## isolated Y⁰–Tc⁰ atom pair, lowest-energy state found, zero impact parameter, as a function of c.m. collision energy
scalar-relativistic Hartree-Fock results
remark: not checked against measurements
closest-approach distance at 3 eV: 1.957 Å
closest-approach distance at 10 eV: 1.645 Å
closest-approach distance at 30 eV: 1.397 Å
closest-approach distance at 100 eV: 1.136 Å
closest-approach distance at 300 eV: 0.909 Å
closest-approach distance at 1000 eV: 0.662 Å

## one H2O molecule on free-standing monolayer 1H-MoS2 with two S vacancies, one in each face and as close as they can be
rev-vdW-DF2 on r2SCAN+rVV10 geometries results
remark: r2SCAN+rVV10 missed its lab check on the few such cases measured; one such state, which may not be the lowest
energy relative to the free gas (dissociated and chemisorbed): -1.60 eV

## GaN, H in an interstitial position neighboring substitutional Ge on the Ga site, charge 0, Cs symmetry, local vibrational mode: the 3rd highest of 3
r2SCAN results
harmonic frequency shift on replacing the defect's hydrogen with deuterium: -335.4 cm⁻¹
harmonic isotopic frequency ratio ω_H/ωD (D substituted for the H atom of the defect): 1.358

## bare W(110), tricarbonyl(cycloheptatriene)molybdenum adsorbed on a full inhibitor layer of 3-hexyne (bound by hexyne → C6H9* + ½ H2; 3.4 per nm²), 1.48 nm² cell
optB88-vdW//r2SCAN+rVV10 results
remark: not checked against measurements
non-dissociative adsorption energy (negative if bound): -0.74 eV

## Si, Fe in an interstitial position neighboring B at a substitutional site, charge +1, spin 2, about Cs symmetry, nucleus: Si with 1 B at 2.14 Å, 3 Si at 2.37 to 2.45 Å and 1 Fe at 2.64 Å, 2.64 Å from the atom with the most spin
HSE06 results
remark: the isotropic part lacks core polarization
isotropic ²⁹Si hyperfine parameter A_iso: -5.02 MHz
²⁹Si anisotropic HFCC A_aniso (A∥ = A_iso + 2A_aniso): -0.80 MHz

## t-phase ZrO₂ (P42/nmc) with 6.25% Sc (cation-site basis) and 1.56% compensating O vacancies (O-site basis), epitaxial constraint: polar phase (111), biaxial strain +3%, orientation of lowest energy for this phase, 1 SQS, Zr₃₀Sc₂O₆₃
LDA results
remark: the same calculation in r2SCAN+rVV10 missed its lab check; the tetragonal cell is distorted, and is tetragonal only on average
mean static dielectric constant at fixed strain: 31.2
static κ normal to the film at fixed strain, fourfold axis about 55° off the film normal: 23.8
smallest principal value of εr^S (static): 21.0
intermediate principal static dielectric constant (strain-clamped): 28.1
largest principal static dielectric constant at fixed strain: 44.7

## ZnInGaO₄ (R3m, #160), substitutional Ta on the In site, ordered host, 1×10²⁰ defects per cm³ in charge state +2, at 300 K, within the RTA, excluding free-carrier scattering
PBEsol (partly with r2SCAN force constants) + T-matrix and Boltzmann transport results
remark: the same calculation in r2SCAN missed its lab check on dopants that give free carriers; the defect's scattering is probably a little low; the real, disordered material conducts heat much less well
ν at 50% cumulative κL: 1.3 THz
Λph at 50% cumulative κph: 260 nm

## C (Fd3̄m, #227), under uniaxial strain perpendicular to (110), in-plane lattice parameters fixed
HSE06 on r2SCAN geometries results
remark: not checked against measurements; in r2SCAN an instability sets in before the peak
ideal strength under uniaxial strain (estimated at the r2SCAN peak strain): 131.0 GPa

## gaseous FeCl2(CO)3, name: tricarbonyldichloroiron
ωB97M-V//ωB97X-D3(BJ) results
remark: not checked against measurements; spin-contaminated
VDE of the anion: 3.55 eV

## antipolar orthorhombic Hf₀.₅Zr₀.₅O₂ (space group Pbca) in which lanthanum and gallium substitute for 3.12% and 3.12% of the cations, respectively, and 1.56% of the oxygen sites are left empty to compensate, fully relaxed, single Hf₁₅Zr₁₅LaGaO₆₃ SQS
r2SCAN+rVV10 results
remark: not checked against measurements
E − E_Pca2_1: -18.0 meV per formula unit

## bare Ru(0001), reaction OctSH → C8H17S* + H* (by S-H scission; OctSH = 1-octanethiol), 1.57 nm² cell
RPBE//r2SCAN+rVV10 results
remark: not checked against measurements
E(adsorbed products) − E(separated reactants), with the surface annealed: -1.37 eV

## an O vacancy with 2 N in place of 2 O beside it near the interface of amorphous HfO2 on amorphous In3GaZn2O8, 0.5 Å into the amorphous In3GaZn2O8 from interface 1
HSE06 results
remark: one site in one model; this method missed its lab check
isotropic hyperfine coupling constant A_iso of the 14N nucleus with the most spin density, charge state +1: 25.7 MHz

## gaseous GeHI2, name: diiodogermyl radical
ωB97M-V//ωB97X-D3(BJ) results
remark: not checked against measurements; probably a little low, as the bonds to iodine come out too short
electron affinity (vertical): 2.38 eV
VDE of the anion: 3.66 eV

## the gas-phase reaction Zr(NMe2)3(NSi2H6) → Zr(NMe2)3 + NSi2H6, NSi2H6: disilylamido
a collision-limit estimate on CCSD(T)//PBE0-D3(BJ) results
remark: not checked against measurements
upper-bound log10 k(p→∞) at 200 °C, with k in s⁻¹: -32.7
upper-bound log10 k(p→∞) at 300 °C, with k in s⁻¹: -23.6
upper-bound log10 k(p→∞) at 400 °C, with k in s⁻¹: -17.2

## aqueous-phase scission of the zirconium–oxygen bond in ZrF₃-OZr(OH)₃ (a molecular model for ZrO₂) by the OH⁻ ion, extra explicit H2O: 3, etchant: 1 mol/L, reaction type: hydrolysis
LC-ωPBE-D3(BJ)/SMD//B3LYP-D4 results
remark: this method missed its lab check; the metal has fewer neighbors than in many solids, so may react far more easily than its film; the metal may hold too few waters; ωB97M-V's barriers on metals are below measured ones; forms with a further bridge, which can be much lower, were left out
Δ‡G at 25 °C (greatest increase from the reactants or any preceding local minimum): 59.8 kJ mol⁻¹
log10 of the Eyring rate constant per bond (s⁻¹) at 25 °C and 1 M etchant: 2.3

## zincblende AlP, substitutional Ti on the Al site, charge state +1, free-carrier scattering neglected, defect concentration 1 × 10²⁰ cm⁻³
r2SCAN + T-matrix and Boltzmann transport results
remark: this method missed its lab check on dopants that give free carriers; the defect's scattering is probably a little low
average phonon-defect scattering rate at 1 THz: 0.16 ns⁻¹
average phonon-defect scattering rate at 1.5 THz: 0.91 ns⁻¹
average phonon-defect scattering rate at 2 THz: 3.4 ns⁻¹
average phonon-defect scattering rate at 3 THz: 45 ns⁻¹
average phonon-defect scattering rate at 4 THz: 96 ns⁻¹
average phonon-defect scattering rate at 6 THz: 65 ns⁻¹

## Mo(CH₂CHCHCH₂)₃(g) + 6 HCHO(g) → Mo(s) + 6 C₂H₂(g) + 6 CO(g) + 9 H₂(g)
CCSD(T) with measured sublimation enthalpies results
ΔH_298K for the reaction: 10.50 eV

## formation of [Ce(C₂O₄)₂(H₂O)₄]⁻ from [Ce(C₂O₄)(H₂O)₆]⁺ and C₂O₄²⁻ in aqueous solution with release of 2 H₂O, ligand, in any protonation state: oxalate
LC-ωPBE-D3(BJ)/SMD//B3LYP-D4 with no outer waters results
remark: the same calculation in ωB97M-V/SMD missed its lab check; the method's mean absolute error on like measurements is 8.8 log units
log10 of the stability constant at 25 °C: 10.3

## isolated H⁰–Au⁰ atom pair, lowest electronic state found, unrestricted calculation
scalar-relativistic r2SCAN results
⟨S²⟩ at 0.3 Å: 0.00
⟨S²⟩ at 0.35 Å: 0.00
⟨S²⟩ at 0.4 Å: 0.00
⟨S²⟩ at 0.45 Å: 0.00
⟨S²⟩ at 0.5 Å: 0.00
⟨S²⟩ at 0.6 Å: 0.00

## surface reaction RhH(CO)₂* + H* ⟶ Rh(CO)₂* + H₂* on the Al/Rh-terminated RhAl(110) slab
RPBE//rev-vdW-DF2 results
energy barrier measured from the isolated adsorbed reactants: 1.81 eV

## a 3-atom Pt cluster on bare MgO(100), lowest flat-lying form
r2SCAN+rVV10 results
shortest Pt-Pt distance in the cluster: 2.48 Å
distance to the nearest surface O atom: 2.06 Å
cluster charge by Bader (QTAIM) partitioning: -0.87 e
sum of the Hirshfeld spin moments of the cluster atoms: 0.1 μB
adhesion energy relative to the free cluster frozen in its supported geometry (positive = bound): 4.10 eV

## an isolated pair of neutral Si and K atoms, lowest electronic state found, classical scattering by the repulsive part of the potential, by centre-of-mass energy
scalar-relativistic r2SCAN results
remark: not checked against measurements
σm at 100 eV: 3.40 Å²
σm at 300 eV: 1.82 Å²
σm at 1000 eV: 0.781 Å²
σm at 3000 eV: 0.334 Å²

## reaction [Ga(NH₃)₃(H₂O)₃]³⁺ + NH₃ ⇌ [Ga(NH₃)₄(H₂O)₂]³⁺ + H₂O in aqueous solution
ωB97M-V/SMD//B3LYP-D4 with 12 explicit outer waters plus a DLPNO-CCSD(T) correction found without them results
remark: the same calculation in ωB97M-V/SMD missed its lab check; the method's mean absolute error on like measurements is 2.3 log units
log10 of the stability constant at 25 °C: 2.7

## tetragonal P4mm PbTiO₃(001) ferroelectric capacitor with Pt(001) electrodes under short-circuit boundary conditions, 17 cation planes thick, ending in TiO2, fcc Pt strained to fit the film, abrupt single-domain model, with Zr in place of all the outermost cations at its top interface, polarized toward the top interface
LDA on r2SCAN+rVV10 geometries results
remark: the same calculation in HSE06 missed its lab check; a band edge is near the Fermi level in r2SCAN+rVV10, so carriers may spill into the film
Φn (P pointing away from the interface): 0.80 eV
n-type SBH (polarization into the interface): 1.47 eV
hole Schottky barrier height with polarization pointing away from the interface: 0.87 eV
hole barrier Φh at the interface with positive bound polarization charge: 0.19 eV

## baddeleyite-type HfO₂, O vacancy neighboring substitutional Sn on the Hf site, charge +2, on the O site with 3 Hf at 2.04 to 2.14 Å, atom: Hf with 6 O at 2.03 to 2.19 Å, 2.3 Å from the defect
r2SCAN results
ground-state partial charge on hafnium from Bader analysis: 2.59 e
Bader charge difference Δq of Hf (defective minus pristine crystal): -0.06 e

## bond scission in (CH₃)₃CNH₂* to give CH₃C(CH₃)CH₃* and NH₂* on the N-terminated ε-TaN(101̄1) slab
RPBE//rev-vdW-DF2 results
remark: not checked against measurements
energy change of the surface reaction, each species adsorbed on its own: -0.53 eV

## gas-phase reaction Al(EtCp)Cl2 → Al(CH3)Cl2 + cyclo[C(CH2)CHCHCHCH]
r2SCAN+rVV10//PBE0-D3(BJ) results
remark: the same calculation in ωB97M-V missed its lab check on main-group barriers; a bond opens before this saddle, over an unknown barrier
activation enthalpy ΔH‡ at 298 K, one step: 185.1 kJ mol⁻¹

## Ce-substituted Pca2₁ HfO₂, 6.25% of cation sites, (001) film with εxx = εyy = -1% in the film plane, one Hf₃₀Ce₂O₆₄ SQS supercell, all polar units switched together via the tetragonal phase
HSE06 on r2SCAN+rVV10 geometries results
remark: not checked against measurements
transition-state energy for polarization switching, relative to the initial polar state: 67.9 meV per formula unit

## water attack on the SiN_x model cluster Si(NH₂)₃-NH₂ in the aqueous phase with rupture of the Si–N bond, in neat water with 3 additional explicit waters, associative route
r2SCAN-D4/SMD//B3LYP-D4 results
remark: this method missed its lab check; the change with temperature is unreliable; ωB97M-V's Si-N barriers are far below those from measured etch rates
decadic logarithm of the Eyring–Polanyi rate per bond in s⁻¹ at 80 °C in neat water: 2.3
decadic logarithm of the Eyring–Polanyi rate per bond in s⁻¹ at 160 °C in neat water: 2.8

## IrGe₄ (P3₁21, #152), r2SCAN-relaxed structure
r2SCAN+SOC + Boltzmann transport with a constant mean free path results
remark: not checked against measurements
transverse orbital magnetoresistance Δρ/ρ at Bλ = 100 T nm (averaged over three axes): 2.4 %
transverse orbital magnetoresistance Δρ/ρ at Bλ = 1000 T nm (averaged over three axes): 96 %
longitudinal Lorentz-force magnetoresistance Δρ/ρ0 (three-axis mean, B × mean free path = 100 T nm): 1.3 %
longitudinal Lorentz-force magnetoresistance Δρ/ρ0 (three-axis mean, B × mean free path = 1000 T nm): 40 %

## InP, substitutional Mg on the In site
HSE06 + a hydrogenic model with r2SCAN's band mass results
remark: not checked against measurements
trap level Et − Ev (0/1−): 0.04 eV
trap depth Ec − Et (0/1−): 1.37 eV
measured: InP (F-43m): defect level above the valence band 41 meV (for Mg, shallow acceptor), defect level above the valence band 41 meV (for Mg, acceptor)

## Pbcn ZrO₂ (111) slab in vacuum (5 cation layers), 2 adsorbed H₂O per face per 48 Å² surface unit cell, indices based on a 5.0 × 5.6 × 5.2 Å unit cell
one-shot HSE06 on r2SCAN+rVV10 orbitals and geometries results
remark: not checked against measurements; the Pbcn crystal isn't quite a minimum; it may have no barrier to the lower form; sensitive to the arrangement of H; only metastable
ionisation energy minus that of the adsorbate-free film (taken from the bulk valence band edge, mean of both sides): 0.08 eV